Calculated properties

When Ta2GeC [R3m, rhombohedral] is calculated with r2SCAN, the hyperbolic window width is 0.00 eV and the average interband ε₂ between 800 and 2500 nm is 33.

When Ga2Pd3Mg2 [C2/m, monoclinic] is calculated with r2SCAN, the hyperbolic window width is 0.00 eV and the average interband ε₂ between 800 and 2500 nm is 32.

When Sn3PdRh2Mg3 [P-62m, hexagonal] is calculated with r2SCAN, the hyperbolic window width is 0.00 eV and the average interband ε₂ between 800 and 2500 nm is 38.

When Zn8AgLa3 [R3m, rhombohedral] is calculated with r2SCAN, the hyperbolic window width is 0.00 eV and the average interband ε₂ between 800 and 2500 nm is 63.

When Ga4La3Si2 [C2/m, monoclinic] is calculated with r2SCAN, the hyperbolic window width is 0.00 eV and the average interband ε₂ between 800 and 2500 nm is 23.

We ran r2SCAN on Ga3Ir4TaCa2 [P-4m2, tetragonal] and found that its hyperbolic window width is 0.00 eV and its average interband ε₂ between 800 and 2500 nm is 30.

We ran r2SCAN on Pd5MgS [P4/mmm, tetragonal] and found that its hyperbolic window width is 0.00 eV and its average interband ε₂ between 800 and 2500 nm is 40.

When Bi4Ti [Ibam, orthorhombic] is calculated with r²SCAN+rVV10, the hyperbolic window width is 0.00 eV and the average interband ε₂ between 800 and 2500 nm is 50.

When Y5BiSe4 [C2/m] is calculated with r²SCAN+rVV10, the hyperbolic window width is 0.00 eV and the average interband ε₂ between 800 and 2500 nm is 15.

We ran r²SCAN+rVV10 on Sc4C2F3 [P-3m1, trigonal] and found that its hyperbolic window width is 0.24 eV and its average interband ε₂ between 800 and 2500 nm is 1.2.

When Al15Ga4Zn [P4/mmm, tetragonal] is calculated with r2SCAN, the hyperbolic window width is 0.00 eV and the average interband ε₂ between 800 and 2500 nm is 55.

When Zn9Ni2Y3 [Immm, orthorhombic] is calculated with r2SCAN, the hyperbolic window width is 0.00 eV and the average interband ε₂ between 800 and 2500 nm is 47.